Calculated properties

Task: estimate the r2SCAN result for N₂OZr₂ (space group C2/m).
Answer: calculated E_g^dir 2.327 eV

Task: estimate the HSE06 result for the Ir-Cu compound Ir₄Cu₃ (space group R3) (at 20 gigapascals).
Answer: minimum optical phonon frequency ω_min at the Γ point (imaginary modes negative) 116.3 cm⁻¹

Q: What does optB88-vdW+U give for HfN₂OZr (space group I4mm) (remark: doubtful)?
A: The harmonic mean of the directional hole effective masses is 0.603 m_e.

Task: estimate the r²SCAN+D3(BJ)-ATM result for mercury zinc tin antimonide (HgZnSn₂Sb₄) (space group I4̄).
Answer: heat of formation -0.03 eV/atom